Simulation summary

intermetallic WMoSn in I4/mmm, no. 139, Vac_Sn^× center, supercell of 30 atoms | hybrid DFT (HSE06) | near-Fermi-level density of states (DOS, window half-width ≈ 0.4 eV): 0.366 states/eV per atom
intermetallic Cu6ZnGa in P-6m2, no. 187, Au_Cu center (site 1 of 2), site fraction 1/18 | hybrid DFT (HSE06) | near-Fermi-level density of states (DOS, window half-width ≈ 0.4 eV): 0.235 states/eV per atom
Ti3FeRh2 in P4/mmm, (110) surface, 6.2 Å film | DFT (PBEsol) | surface energy per unit area: 2.33 J/m²
intermetallic Co5Ag3 in P3m1, no. 156, Zn_Co center (site 5 of 5), 5% Zn-doped | DFT (r2SCAN) (remark: doubtful: the cells may differ in a second way, such as a distortion that only some of them made, so their differences needn't come from the stated change) | a-axis length: 2.673 Å | c: 17.45 Å | avg. dopant–NN distance (12 neighbors): 2.728 Å | ΔV_atom/V_atom: 0.757 %
intermetallic Ir2CuZn3 in P2/m, no. 10 | r2SCAN+D3(BJ) | near-Fermi-level density of states (DOS, window half-width ≈ 0.4 eV): 0.234 states/eV per atom
AgCu3In in P-1, neutral In-on-Cu antisite (site 4 of 4), 30-atom cell, from the pure elements | DFT (r2SCAN) | E_form: 0.32 eV
intermetallic TiW4 in I4/m, no. 87, (101) surface plane, 8.6-Å-thick slab | DFT (PBEsol) | near-Fermi-level density of states (DOS, window half-width ≈ 0.2 eV): 0.855 states/eV per atom
intermetallic Zr4TiAl3 in Fmmm, no. 69 | DFT (r2SCAN) | average distance between Zr and its 12 nearest neighbours: 3.039 Å
cobalt aluminum chloride (CoAlCl6), two-dimensional structure | hybrid DFT (HSE06) | calculated maximum gap around the Fermi energy: 3.647 eV | calculated ε(lowest unoccupied) − ε(highest occupied): 3.647 eV
Ga3PAsSb in P-4m2, Sn substituting for As, 1 in 4 | r2SCAN+D3(BJ)-ATM (remark: doubtful) | total magnetic moment per cell: 0.060 Bohr magnetons | largest single-site spin moment (m_max): 0.009 Bohr magnetons
Mg2Cd3Se3Te2 in R3m, no. 160, (11-20) surface plane, 8.8-Å-thick slab | hybrid DFT (HSE06) | surface energy per unit area: 0.29 J/m²
intermetallic HgSnBi2, (11-20) thin film, thickness ≈ 9 Å, indexed as {110} in the underlying cubic cell, Zn substituted for the outermost Hg | HISS | workfunction: 4.56 eV
VSe2H in R3m, no. 160, two-dimensional structure, 5 layers thick | r2SCAN+D3(BJ) | thickness d from the bottommost to the topmost atom: 29.65 Å | avg. interlayer spacing: 6.573 Å
LaFI2, Y_La center in a sheet, site fraction 1/9 | DFT (PBEsol) | E_vac − E_VBM: 6.38 eV
intermetallic CoPt5 in P4/mmm, no. 123 | EAM (force field) | G_Hill: 67.93 GPa | VRH Young's modulus: 188.0 GPa | stiffness matrix element C11: 381.6 GPa | stiffness matrix element C12: 210.1 GPa | stiffness matrix element C13: 236.7 GPa | stiffness matrix element C33: 300.5 GPa
TaAg5Pt3 in Imm2 | EAM (force field) | incompressibility: 116 GPa
intermetallic Mg2NbPd3 in P4/mmm, no. 123, (110) surface plane, 8.2-Å-thick slab | SG4 | workfunction: 4.11 eV
Al2CS in I-42d, no. 122 | r2SCAN+D3(BJ) (remark: doubtful: it includes the strain energy of another functional's geometry) | formation enthalpy: -0.78 eV atom⁻¹
intermetallic LaZnGa3 in P2_1/m, no. 11, (001) surface plane, 22.8-Å-thick slab | PET-OMat-S (machine-learned potential) | surface energy per unit area: 0.74 J/m²
Mo10B5C in P2, no. 3, short dopant–dopant distance | r2SCAN+D3(BJ)-ATM (remark: doubtful: it includes the strain energy of another functional's geometry) | E_int of the pair (< 0 for attraction): -0.369 eV
magnesium lanthanum oxide (MgLa2O4) in Cmce, no. 64, (110) surface plane, 5.0-Å-thick slab | WC | E_vac − E_VBM: 4.22 eV
Fe12B5Si in Immm, no. 71, Vac_Fe^× center (3-fold site), supercell size: 36 atoms, reference: pure elements | hybrid DFT (HSE06) (remark: doubtful: it includes the strain energy of another functional's geometry) | E_form: 1.67 eV
intermetallic Ti4Mo in I4/m, no. 87, (100) surface plane, 10.7-Å-thick slab | EAM (force field) | surface energy per unit area: 1.70 J/m²
Ga2O3 in Pbcn, (010) surface, 10.0 Å film | TM (remark: doubtful: it includes the strain energy of another functional's geometry) | surface energy per unit area: 1.78 J/m²